Q: What does HSE06 hybrid DFT give for fluorite-type PtSn$_2$?
A: The calculated E$_g$ is 0.00 eV.

Task: estimate the DD-RSH-CAM result for Cd5ZnS3Se3 [R3].
Answer: calculated E$_g$ (direct) 2.164 eV

Task: estimate the revTPSS result for rhombohedral GaNiSrZn [R3m, #160] (at the lattice parameters of SrAgZnGa).
Answer: DOS near E$_F$ (about ±0.2 eV) 0.603 states/eV per atom and Fermi-surface average of v$_F$ 4.628 10⁵ m/s

Task: estimate the r2SCAN meta-GGA result for trigonal Pb$_2$SSe$_2$Zn [P-3m1, #164].
Answer: average volume per atom 24.7 Å³/atom